Computed values

Within r2SCAN+U, Ni$_3$ZnMgO$_8$ (#166) is found to have a B$_0$ of 117 GPa.
The (01-12) surface of SbAsTe2Se (P3m1) was studied in r2SCAN+rVV10, where its surface formation energy equals 0.35 J/m2.
GaBe$_2$C (#164) was studied in r2SCAN, where its formation energy from the elements equals 0.00 eV atom⁻¹.
Ho$_2$CsTe$_3$ (#164) was studied in r2SCAN, where its mean atomic volume equals 35.2 Å^3/atom.
GaAuZr (#216) (temperature: 900, bands: hse06, carriers: holes, doping: 19) was studied in strained cells' levels (r2SCAN, without spin-orbit coupling), where its DP constant for holes equals 1.6 eV.
Within PBEsol, Mg$_3$ScB$_8$ (#191) is found to have a ρ(300 K) of 10.5 μΩ·cm.
Within strained cells' levels (r2SCAN, without spin-orbit coupling), MgCd7Te16 (P-4) is found to have a deformation potential constant E$_1$ for electrons of 0.7 eV.
Within Boltzmann equation in r2SCAN, cristobalite silica (#92) (temperature: 600) is found to have a mean fractional phonon linewidth at T = 600 K from r²SCAN Boltzmann transport calculations of 11.50 %.